Computed values

| Compound | Symmetry | System | Functional | Remark | Result |
|---|---|---|---|---|---|
| hafnium titanate (HfTiO4) | I-4m2 | (100) plane strained biaxially by -1% | DFT-PBE | - | E(ε) − E(0) 2.626 meV/atom; direction-averaged in-plane stress σip (positive for tension) -3.187 GPa |
| trigonal tellurium | - | -4.5% strain applied along the [1-100] axis | PET-OMat-S+D3(BJ) (machine-learned potential) | - | E(ε) − E(0) 1.189 meV/atom; axial stress under uniaxial loading (tensile positive) -0.194 GPa |
| HfTaPd2Si4 | Pm | (100) plane strained biaxially by +1% | PET-OMat-S (machine-learned potential) | - | E(ε) − E(0) 1.876 meV/atom; direction-averaged in-plane stress σip (positive for tension) 1.696 GPa |
| Ba2ZrPbO6 | I4/m | under biaxial strain of +1.6% in the (001) plane, other dimensions fixed | MACE-MPA-0 (machine-learned potential) | - | E(ε) − E(0) 7.065 meV/atom; direction-averaged in-plane stress σip (positive for tension) 4.303 GPa |
| BaCaNb2O6 | P4/mmm | (110) plane strained biaxially by -0.75% | PET-OMat-S (machine-learned potential) | - | E(ε) − E(0) 1.386 meV/atom; direction-averaged in-plane stress σip (positive for tension) -2.124 GPa |
| R-diniobium pentoxide | - | (001) plane strained biaxially by +1% | DFT-PBE | doubtful | E(ε) − E(0) 3.146 meV/atom |
| scandium sesquiselenide (Sc2Se3) | Pnma | (100) plane strained biaxially by -2% | PET-OMat-S (machine-learned potential) | - | E(ε) − E(0) 6.779 meV/atom; direction-averaged in-plane stress σip (positive for tension) -2.619 GPa |
| wurtzite magnesium telluride | P63mc | under biaxial strain of +2.4% in the (11-20) plane, other dimensions fixed | PET-MAD-S 1.6 (machine-learned potential) | - | E(ε) − E(0) 9.502 meV/atom; direction-averaged in-plane stress σip (positive for tension) 1.791 GPa |
| Pb4S3Se | R-3m | (0001) plane strained biaxially by -3% | DFT-PBEsol | - | E(ε) − E(0) 11.87 meV/atom; direction-averaged in-plane stress σip (positive for tension) -2.392 GPa |
| SnSi4C | Cm | -2.25% biaxial strain in the (010) plane | MACE-MPA-0 (machine-learned potential) | - | E(ε) − E(0) 8.433 meV/atom; direction-averaged in-plane stress σip (positive for tension) -3.121 GPa |
| ScGaAl2N4 | Pm | +2.25% strain applied along the [010] axis | DFT-PBEsol | - | E(ε) − E(0) 4.222 meV/atom; axial stress under uniaxial loading (tensile positive) 5.203 GPa |
| CaCd2As2 | P-3m1 | +1.5% biaxial strain in the (0001) plane | MACE-MPA-0 (machine-learned potential) | - | E(ε) − E(0) 3.794 meV/atom; direction-averaged in-plane stress σip (positive for tension) 1.593 GPa |
| potassium chloropalladite (K2PdCl4) | P4/mmm | (100) plane strained biaxially by +2.4% | DFT (r2SCAN) | - | E(ε) − E(0) 2.652 meV/atom; direction-averaged in-plane stress σip (positive for tension) 0.739 GPa |
| cadmium dolomite (MgCdC2O6) | - | (0001) plane strained biaxially by -0.5% | PET-MAD-S 1.6 (machine-learned potential) | - | E(ε) − E(0) 0.367 meV/atom; direction-averaged in-plane stress σip (positive for tension) -1.159 GPa |
| Al2NP | P3m1 | +1.2% uniaxial strain along [1-100] | PW91 | - | E(ε) − E(0) 1.006 meV/atom; axial stress under uniaxial loading (tensile positive) 1.786 GPa |
| hcp Y | P63/mmc | -0.75% uniaxial strain along [11-20] | PET-OMat-S (machine-learned potential) | - | E(ε) − E(0) 0.225 meV/atom; axial stress under uniaxial loading (tensile positive) -0.316 GPa |
| orthorhombic plumbous chloride | - | -0.8% strain applied along the [100] axis | DFT (r2SCAN) | - | E(ε) − E(0) 0.165 meV/atom; axial stress under uniaxial loading (tensile positive) -0.245 GPa |
| PbSi5C6 | P3m1 | (10-10) plane strained biaxially by +0.8% | GFN1-xTB (tight binding) | - | E(ε) − E(0) 1.935 meV/atom; direction-averaged in-plane stress σip (positive for tension) 3.163 GPa |
| InGaAl4N6 | Cm | (010) plane strained biaxially by -3% | PET-MAD-S 1.6 (machine-learned potential) | - | E(ε) − E(0) 24.25 meV/atom; direction-averaged in-plane stress σip (positive for tension) -11.38 GPa |
| zincblende cadmium monoxide | - | (001) plane strained biaxially by -1.5% | DFT-PBEsol | - | E(ε) − E(0) 0.884 meV/atom; direction-averaged in-plane stress σip (positive for tension) -0.596 GPa |
| Ti8Si5Ge3 | C2/m | (100) plane strained biaxially by -1% | MACE-MPA-0 (machine-learned potential) | doubtful | E(ε) − E(0) 0.802 meV/atom; direction-averaged in-plane stress σip (positive for tension) -0.906 GPa |
| Pb2SeTe | R-3m | under biaxial strain of +1% in the (0001) plane, other dimensions fixed | DFT (r2SCAN) | - | E(ε) − E(0) 1.982 meV/atom; direction-averaged in-plane stress σip (positive for tension) 1.003 GPa |
| MgAl | R-3m | -3% strain applied along the [1-100] axis | PET-OMat-S (machine-learned potential) | - | E(ε) − E(0) 4.449 meV/atom; axial stress under uniaxial loading (tensile positive) -2.428 GPa |
| Mo2SeS3 | - | ultrathin sheet, +0.8% in-plane biaxial strain | DFT (LDA) | - | E(ε) − E(0) 1.650 meV/atom; average in-plane stress (tensile positive) 1.336 N/m |
| wurtzite CuCl | P63mc | -3% uniaxial strain along [11-20] | DFT-PBE | - | E(ε) − E(0) 1.732 meV/atom; axial stress under uniaxial loading (tensile positive) -0.841 GPa |
| CuBr-IV | P4/nmm | +2.25% biaxial strain in the (001) plane | r2SCAN+D3(BJ) | - | E(ε) − E(0) 2.463 meV/atom; direction-averaged in-plane stress σip (positive for tension) 0.898 GPa |
| NaLiAg2In4S8 | C2 | (001) plane strained biaxially by +4.5% | DFT-PBE | doubtful: it includes the strain energy of another functional's geometry | E(ε) − E(0) 5.180 meV/atom |
| BaNi2P2 | I4/mmm | -2% biaxial strain in the (001) plane | PET-OMat-S (machine-learned potential) | - | E(ε) − E(0) 4.576 meV/atom; direction-averaged in-plane stress σip (positive for tension) -2.347 GPa |
| Co2Ni2Cu4Al7 | P3m1 | -3.6% biaxial strain in the (0001) plane, other dimensions held | DFT-PBE | doubtful | E(ε) − E(0) 39.09 meV/atom |
| AuNiPdSn | P3m1 | (11-20) plane strained biaxially by -2% | PET-OMat-S (machine-learned potential) | - | E(ε) − E(0) 4.744 meV/atom; direction-averaged in-plane stress σip (positive for tension) -2.181 GPa |
| PdSeS | Pca21 | (001) plane strained biaxially by +0.75% | rVV10 | - | E(ε) − E(0) 0.874 meV/atom; direction-averaged in-plane stress σip (positive for tension) 0.862 GPa |
| Ta5NbN6 | Cm | +1% strain applied along the [100] axis | PET-MAD-S 1.6 (machine-learned potential) | - | E(ε) − E(0) 1.352 meV/atom; axial stress under uniaxial loading (tensile positive) 3.818 GPa |